Computed values

With transition-state theory on ωB97M(2)//PBE0-D3(BJ), we obtain for the gas-phase reaction GeMe3(OEt) → GeMe3(OH) + C2H4 (remark: not checked against measurements) a common logarithm of the unimolecular rate coefficient in the high-pressure limit (s⁻¹), 200 °C of -15.9, a common logarithm of the unimolecular rate coefficient in the high-pressure limit (s⁻¹), 300 °C of -10.7 and a common logarithm of the unimolecular rate coefficient in the high-pressure limit (s⁻¹), 400 °C of -7.0.
With transition-state theory on CCSD(T)//PBE0-D3(BJ), we obtain for the gas-phase reaction Si(iBu)Cl3 → SiHCl3 + Me2C=CH2 (remark: not checked against measurements) a common logarithm of the unimolecular rate coefficient in the high-pressure limit (s⁻¹), 200 °C of -20.2, a common logarithm of the unimolecular rate coefficient in the high-pressure limit (s⁻¹), 300 °C of -14.4 and a common logarithm of the unimolecular rate coefficient in the high-pressure limit (s⁻¹), 400 °C of -10.3.
Calculations on the gas-phase reaction W(OEt)5 → W(OH)(OEt)4 + C2H4 with transition-state theory on r2SCAN-D4//ωB97M-V (remark: not checked against measurements; the program warned about an electronic state) yield a common logarithm of the unimolecular rate coefficient in the high-pressure limit (s⁻¹), 200 °C of -10.0, a common logarithm of the unimolecular rate coefficient in the high-pressure limit (s⁻¹), 300 °C of -5.9 and a common logarithm of the unimolecular rate coefficient in the high-pressure limit (s⁻¹), 400 °C of -3.0.
Calculations on the gas-phase reaction SiH3(NiPr2) → SiH2 + HNiPr2 with transition-state theory on PBE0-D3(BJ) (remark: not checked against measurements; the saddle lies below the separated products) yield a common logarithm of the unimolecular rate coefficient in the high-pressure limit (s⁻¹), 200 °C of -15.8, a common logarithm of the unimolecular rate coefficient in the high-pressure limit (s⁻¹), 300 °C of -10.7 and a common logarithm of the unimolecular rate coefficient in the high-pressure limit (s⁻¹), 400 °C of -7.1.
Calculations on the gas-phase reaction BiH2(NHMe) → BiH + MeNH2 with transition-state theory on ωB97M(2)//PBE0-D3(BJ) (remark: not checked against measurements; the products need a change of spin) yield a common logarithm of the unimolecular rate coefficient in the high-pressure limit (s⁻¹), 200 °C of -3.3, a common logarithm of the unimolecular rate coefficient in the high-pressure limit (s⁻¹), 300 °C of -0.4 and a common logarithm of the unimolecular rate coefficient in the high-pressure limit (s⁻¹), 400 °C of 1.7.
With transition-state theory on ωB97M(2)//PBE0-D3(BJ), we obtain for the gas-phase reaction Zr(NHMe)(OMe)3 → ZrH(OMe)3 + HN=CH2 (remark: not checked against measurements; the saddle lies below the separated products) a common logarithm of the unimolecular rate coefficient in the high-pressure limit (s⁻¹), 200 °C of -7.0, a common logarithm of the unimolecular rate coefficient in the high-pressure limit (s⁻¹), 300 °C of -3.5 and a common logarithm of the unimolecular rate coefficient in the high-pressure limit (s⁻¹), 400 °C of -1.1.
Calculations on the gas-phase reaction Si(nBu)F3 → SiHF3 + C4H8 (C4H8: 1-butene) with transition-state theory on ωB97M-V//PBE0-D3(BJ) (remark: not checked against measurements) yield a common logarithm of the unimolecular rate coefficient in the high-pressure limit (s⁻¹), 200 °C of -23.0, a common logarithm of the unimolecular rate coefficient in the high-pressure limit (s⁻¹), 300 °C of -16.7 and a common logarithm of the unimolecular rate coefficient in the high-pressure limit (s⁻¹), 400 °C of -12.2.
Calculations on the gas-phase reaction Ti(nPr)(NMe2)3 → TiH(NMe2)3 + propene with transition-state theory on ωB97M(2)//PBE0-D3(BJ) (remark: not checked against measurements) yield a common logarithm of the unimolecular rate coefficient in the high-pressure limit (s⁻¹), 200 °C of -3.3, a common logarithm of the unimolecular rate coefficient in the high-pressure limit (s⁻¹), 300 °C of -0.4 and a common logarithm of the unimolecular rate coefficient in the high-pressure limit (s⁻¹), 400 °C of 1.6.
With transition-state theory on ωB97M(2)//PBE0-D3(BJ), we obtain for the gas-phase reaction SiCl3(OtBu) → SiCl3(OH) + Me2C=CH2 (remark: not checked against measurements) a common logarithm of the unimolecular rate coefficient in the high-pressure limit (s⁻¹), 200 °C of -7.7, a common logarithm of the unimolecular rate coefficient in the high-pressure limit (s⁻¹), 300 °C of -3.9 and a common logarithm of the unimolecular rate coefficient in the high-pressure limit (s⁻¹), 400 °C of -1.2.
With transition-state theory on r2SCAN-D4//PBE0-D3(BJ), we obtain for the gas-phase reaction Ta(NtBu)H(NEt2)2 → Ta(NtBu)(NEt2) + HNEt2 (remark: not checked against measurements; the saddle lies below the separated products) a common logarithm of the unimolecular rate coefficient in the high-pressure limit (s⁻¹), 200 °C of -17.4, a common logarithm of the unimolecular rate coefficient in the high-pressure limit (s⁻¹), 300 °C of -10.9 and a common logarithm of the unimolecular rate coefficient in the high-pressure limit (s⁻¹), 400 °C of -6.3.
Calculations on the gas-phase reaction Hf(MeCp)Et3 → Hf(MeCp)HEt2 + C2H4 with transition-state theory on r2SCAN-D4//ωB97M-V (remark: not checked against measurements; the saddle lies below the separated products) yield a common logarithm of the unimolecular rate coefficient in the high-pressure limit (s⁻¹), 200 °C of -0.3, a common logarithm of the unimolecular rate coefficient in the high-pressure limit (s⁻¹), 300 °C of 1.9 and a common logarithm of the unimolecular rate coefficient in the high-pressure limit (s⁻¹), 400 °C of 3.4.
With transition-state theory on CCSD(T)//PBE0-D3(BJ), we obtain for the gas-phase reaction GeH3(OEt) → GeH2 + EtOH (remark: not checked against measurements) a common logarithm of the unimolecular rate coefficient in the high-pressure limit (s⁻¹), 200 °C of -12.4, a common logarithm of the unimolecular rate coefficient in the high-pressure limit (s⁻¹), 300 °C of -7.9 and a common logarithm of the unimolecular rate coefficient in the high-pressure limit (s⁻¹), 400 °C of -4.6.
Calculations on the gas-phase reaction AsH2(OiPr) → AsH2(OH) + propene with transition-state theory on PBE0-D3(BJ) (remark: not checked against measurements) yield a common logarithm of the unimolecular rate coefficient in the high-pressure limit (s⁻¹), 200 °C of -13.0, a common logarithm of the unimolecular rate coefficient in the high-pressure limit (s⁻¹), 300 °C of -8.3 and a common logarithm of the unimolecular rate coefficient in the high-pressure limit (s⁻¹), 400 °C of -5.0.
With transition-state theory on r2SCAN-D4//PBE0-D3(BJ), we obtain for the gas-phase reaction ZnH(OEt) → ZnH(OH) + C2H4 (remark: not checked against measurements) a common logarithm of the unimolecular rate coefficient in the high-pressure limit (s⁻¹), 200 °C of -13.2, a common logarithm of the unimolecular rate coefficient in the high-pressure limit (s⁻¹), 300 °C of -8.5 and a common logarithm of the unimolecular rate coefficient in the high-pressure limit (s⁻¹), 400 °C of -5.2.
Calculations on the gas-phase reaction Ge(iPr)4 → GeH(iPr)3 + propene with transition-state theory on ωB97M(2)//PBE0-D3(BJ) (remark: not checked against measurements) yield a common logarithm of the unimolecular rate coefficient in the high-pressure limit (s⁻¹), 200 °C of -28.7, a common logarithm of the unimolecular rate coefficient in the high-pressure limit (s⁻¹), 300 °C of -21.2 and a common logarithm of the unimolecular rate coefficient in the high-pressure limit (s⁻¹), 400 °C of -15.9.
Calculations on the gas-phase reaction HfCl3(OiPr) → HfHCl3 + Me2CO with transition-state theory on ωB97M-V (remark: not checked against measurements; the saddle lies below the separated products) yield a common logarithm of the unimolecular rate coefficient in the high-pressure limit (s⁻¹), 200 °C of -9.4, a common logarithm of the unimolecular rate coefficient in the high-pressure limit (s⁻¹), 300 °C of -4.5 and a common logarithm of the unimolecular rate coefficient in the high-pressure limit (s⁻¹), 400 °C of -2.0.